Computed values

- TiTaGeSi3 in C222, (010) plane strained biaxially by -3%: PET-OMat-S (machine-learned potential) E_strained − E_unstrained 36.22 meV atom⁻¹, mean in-plane stress (negative in compression) -13.65 GPa
- MgScGaSnN4 in Pm, (100)-plane biaxial strain: +3.6%, cell clamped out of plane: PBE E_strained − E_unstrained 32.42 meV atom⁻¹, mean in-plane stress (negative in compression) 9.759 GPa
- ordered Zr0.5Ti0.5Pb in Pmma, +2% uniaxial strain parallel to [100]: PET-OMat-S (machine-learned potential) E_strained − E_unstrained 0.780 meV atom⁻¹, uniaxial stress (tension positive) 0.562 GPa
- Mn3FeSi4 in R3, sheared by +1.5% between the [1-100] and [0001] axes: MACE-MPA-0 (machine-learned potential) E_strained − E_unstrained 0.999 meV atom⁻¹, shear stress σs 1.847 GPa
- BaSrMo2O6 in P4/mmm, (001) plane strained biaxially by -3.6%: PET-OMat-S (machine-learned potential) E_strained − E_unstrained 27.91 meV atom⁻¹, mean in-plane stress (negative in compression) -10.86 GPa
- ordered CdSe0.5Te0.5 in P3m1, (0001) plane strained biaxially by +1.5%: r2SCAN E_strained − E_unstrained 3.001 meV atom⁻¹, mean in-plane stress (negative in compression) 1.132 GPa
- InGaPSb in Pmm2, (100) plane strained biaxially by +1.2%: SevenNet-0 (machine-learned potential) E_strained − E_unstrained 1.835 meV atom⁻¹, mean in-plane stress (negative in compression) 0.855 GPa
- SiSe2 in P3121, +1% biaxial strain in the (0001) plane, other dimensions held: RPBE E_strained − E_unstrained 1.204 meV atom⁻¹, mean in-plane stress (negative in compression) 0.433 GPa